First-principles data

Crystal & Space group & System & Theory & Remark & net spin within the atom's Voronoi cell [electrons] \\
\hline
4H-silicon carbide & - & Si_C–Cl_C pair, 4H polytype, charge +2, spin 1/2, on the hexagonal site of C and the quasi-cubic site of C, about Cs symmetry, nucleus: Si with 4 Si at 2.13 to 2.17 Å, part of the defect, 3.41 Å from the atom with the most spin & PBEsol on HSE06 geometries & - & 0.000 \\
o-hafnium oxide & #29 & Zr_Hf–Ta_Hf pair, charge -1, spin 1, about C1 symmetry, nucleus: Ta with 7 O at 2.12 to 2.30 Å, part of the defect and with the most spin & r²SCAN on HSE06 geometries & the electron may be partly the host's own & 1.240 \\